Computed values

At the r2SCAN+rVV10 shifted to the HSE06 gap level, Br4 Cl2 Rb2 Ru1 (C2/m) shows a calculated absorption onset relative to the band gap of 0.55 eV, a direct optical absorption onset E_onset at 10 μm⁻¹ of 2.76 eV, a 589 nm absorption coefficient due to k-conserving transitions of 0.27 per μm and an ideal solar cell efficiency η (thickness L = 0.5 μm, direct absorption) of 17.8 %.
According to r2SCAN+rVV10 shifted to the HSE06 gap, Bi2 Se6 Tb1 Tl3 (C2/m) (remark: 4f levels left out) has a calculated absorption onset relative to the band gap of 0.67 eV, a direct optical absorption onset E_onset at 10 μm⁻¹ of 2.21 eV, a 589 nm absorption coefficient due to k-conserving transitions of 7.7 per μm and an ideal solar cell efficiency η (thickness L = 0.5 μm, direct absorption) of 14.7 %.
At the r2SCAN shifted to the HSE06 gap+SOC level, Au1 Bi2 Cs3 K2 (R3̄m) shows a calculated absorption onset relative to the band gap of 0.56 eV, a direct optical absorption onset E_onset at 10 μm⁻¹ of 1.68 eV, a 589 nm absorption coefficient due to k-conserving transitions of 25 per μm and an ideal solar cell efficiency η (thickness L = 0.5 μm, direct absorption) of 14.1 %.
At the r2SCAN shifted to the HSE06 gap level, Nd10S19 (P42/n) (remark: 4f levels left out) shows a calculated absorption onset relative to the band gap of 1.15 eV, a direct optical absorption onset E_onset at 10 μm⁻¹ of 2.75 eV, a 589 nm absorption coefficient due to k-conserving transitions of 0.19 per μm and an ideal solar cell efficiency η (thickness L = 0.5 μm, direct absorption) of 8.2 %.
At the r2SCAN+rVV10 shifted to the HSE06 gap level, Br3 I1 U1 (C2/m) shows a calculated absorption onset relative to the band gap of 0.08 eV, a direct optical absorption onset E_onset at 10 μm⁻¹ of 3.65 eV, a 589 nm absorption coefficient due to k-conserving transitions of 0.00 per μm and an ideal solar cell efficiency η (thickness L = 0.5 μm, direct absorption) of 9.1 %.
At the r2SCAN shifted to the HSE06 gap+SOC level, Bi1 Ca2 Cl8 Tl1 (P2/m) shows a calculated absorption onset relative to the band gap of 0.97 eV, a direct optical absorption onset E_onset at 10 μm⁻¹ of 3.73 eV, a 589 nm absorption coefficient due to k-conserving transitions of 0.00 per μm and an ideal solar cell efficiency η (thickness L = 0.5 μm, direct absorption) of 3.2 %.
According to r2SCAN+rVV10 shifted to the HSE06 gap, Ba2 Si2 Te5 (Pna2₁) has a calculated absorption onset relative to the band gap of 0.25 eV, a direct optical absorption onset E_onset at 10 μm⁻¹ of 2.37 eV, a 589 nm absorption coefficient due to k-conserving transitions of 0.35 per μm and an ideal solar cell efficiency η (thickness L = 0.5 μm, direct absorption) of 17.4 %.
According to r2SCAN+U shifted to the HSE06 gap, Ca2Co3O8 (P63mc) has a calculated absorption onset relative to the band gap of 0.01 eV, a direct optical absorption onset E_onset at 10 μm⁻¹ of 2.43 eV, a 589 nm absorption coefficient due to k-conserving transitions of 0.00 per μm and an ideal solar cell efficiency η (thickness L = 0.5 μm, direct absorption) of 18.6 %.
At the r2SCAN+U shifted to the HSE06 gap level, Ca1 Ni1 O4 Pt1 (Imma) shows a calculated absorption onset relative to the band gap of 0.59 eV, a direct optical absorption onset E_onset at 10 μm⁻¹ of 4.29 eV, a 589 nm absorption coefficient due to k-conserving transitions of 0.00 per μm and an ideal solar cell efficiency η (thickness L = 0.5 μm, direct absorption) of 2.2 %.
At the r2SCAN shifted to the HSE06 gap level, perovskite calcium metaplumbate shows a calculated absorption onset relative to the band gap of 0.39 eV, a direct optical absorption onset E_onset at 10 μm⁻¹ of 2.62 eV, a 589 nm absorption coefficient due to k-conserving transitions of 1.1 per μm and an ideal solar cell efficiency η (thickness L = 0.5 μm, direct absorption) of 16.2 %.
At the r2SCAN shifted to the HSE06 gap level, O6 Pb3 Ti1 (Cmc2₁) shows a calculated absorption onset relative to the band gap of 0.18 eV, a direct optical absorption onset E_onset at 10 μm⁻¹ of 2.66 eV, a 589 nm absorption coefficient due to k-conserving transitions of 0.00 per μm and an ideal solar cell efficiency η (thickness L = 0.5 μm, direct absorption) of 17.5 %.
According to r2SCAN+rVV10 shifted to the HSE06 gap, Rb1 S1 Se2 Sn1 (P1̄) has a calculated absorption onset relative to the band gap of 0.50 eV, a direct optical absorption onset E_onset at 10 μm⁻¹ of 2.89 eV, a 589 nm absorption coefficient due to k-conserving transitions of 0.00 per μm and an ideal solar cell efficiency η (thickness L = 0.5 μm, direct absorption) of 12.2 %.
At the r2SCAN shifted to the HSE06 gap level, Ba2 Cu2 S5 U1 (C2/m) shows a calculated absorption onset relative to the band gap of 0.19 eV, a direct optical absorption onset E_onset at 10 μm⁻¹ of 2.55 eV, a 589 nm absorption coefficient due to k-conserving transitions of 2.4 per μm and an ideal solar cell efficiency η (thickness L = 0.5 μm, direct absorption) of 21.8 %.
According to r2SCAN+rVV10 shifted to the HSE06 gap, Br8 Ga2 In1 Pa1 (P2/m) has a calculated absorption onset relative to the band gap of 0.22 eV, a direct optical absorption onset E_onset at 10 μm⁻¹ of 2.12 eV, a 589 nm absorption coefficient due to k-conserving transitions of 8.3 per μm and an ideal solar cell efficiency η (thickness L = 0.5 μm, direct absorption) of 21.7 %.
At the r2SCAN+rVV10 shifted to the HSE06 gap level, Br6 Cs1 Sb1 (C2/m) shows a calculated absorption onset relative to the band gap of 0.25 eV, a direct optical absorption onset E_onset at 10 μm⁻¹ of 2.35 eV, a 589 nm absorption coefficient due to k-conserving transitions of 4.5 per μm and an ideal solar cell efficiency η (thickness L = 0.5 μm, direct absorption) of 22.5 %.
At the r2SCAN shifted to the HSE06 gap+SOC level, Ac1 K1 Po2 (R3̄m) shows a calculated absorption onset relative to the band gap of 0.47 eV, a direct optical absorption onset E_onset at 10 μm⁻¹ of 2.16 eV, a 589 nm absorption coefficient due to k-conserving transitions of 8.0 per μm and an ideal solar cell efficiency η (thickness L = 0.5 μm, direct absorption) of 16.7 %.